Computed values

compound; space group; functional; mean Bader charge (N) [e]; mean Bader charge (H) [e]; mean Bader charge (Ge) [e]; mean Bader charge (C) [e]; mean Bader charge (Br) [e]
C₁₂H₈Br₂GeN₂; #15; r²SCAN+rVV10; -1.38; 0.12; 1.11; 0.17; -0.65